First-principles data

β-Si3N4(0001) with 6.0 NH2 and 6.0 NH per nm², reaction N-H* + GeF4 → N-GeF3* + HF (first ligand exchange), 1.50 nm² cell; r²SCAN+rVV10; ZPE(TS) − ZPE(adsorbed reactants): -0.15 eV; zero-point energy of the transition state relative to that of the isolated reactants: -0.08 eV; vibrational zero-point contribution to the adsorption energy ΔE_ads in the pre-reaction complex: 0.08 eV; zero-point contribution to the reaction energy, with reactants and products each at infinite separation: -0.09 eV
clean Ge(001)-(2×1) apart from the reaction site, reaction Cl* + H* → HCl(g) (recombinative desorption) at facing atoms of two dimer rows (Ge-Cl and Ge-H), 2.56 nm² cell; r²SCAN+rVV10; ZPE contribution to the activation energy: -0.11 eV; ΔE_ZPE of the reaction, with the products at infinite separation: -0.05 eV
α-cristobalite SiO2(101) with 4.9 NH2 per nm², reaction N-H* + SiH2(NEt2)2 → N-SiH2(NEt2)* + HNEt2 (first ligand exchange), 1.63 nm² cell; r²SCAN+rVV10 (remark: the surface is metastable, as it has a lower form); ZPE(TS) − ZPE(adsorbed reactants): -0.05 eV; zero-point energy of the transition state relative to that of the isolated reactants: -0.03 eV; vibrational zero-point contribution to the adsorption energy ΔE_ads in the pre-reaction complex: 0.01 eV; zero-point contribution to the reaction energy, with reactants and products each at infinite separation: 0.01 eV
otherwise clean AlN(10-10), reaction Zn(C2H5)2(g) + NH2* → NH(ZnC2H5)* + C2H6(g) (exchange with a surface group; the two bonds swap partners) at a surface Al atom, a neighbouring N bears H, 1.23 nm² cell; r²SCAN+rVV10 (remark: the saddle covers only a later part of the step); zero-point correction to the activation barrier (from the start of the path): -0.12 eV; zero-point energy of the transition state relative to that of the isolated reactants: -0.06 eV